DFT results

TASK run on C on Si's site near the interface of nitrided SiO2 on the polar faces of 4H-SiC, d = 1.9 Å into a-SiO2 from interface #2, 4H-SiC(000-1) (C face)/SiO2 (nitrided), site CN = 4 (to O) (remark: one site in one model; shallow levels aren't counted; includes a wider rearrangement of the stack; its rebonding leaves an atom further out short of a bond; involves a charge that breaks a bond of the interface's own) finished: equilibrium charge state for E_F = E_VBM of 4H-SiC = 1 e, q(E_F = E_C), 4H-SiC = -2 e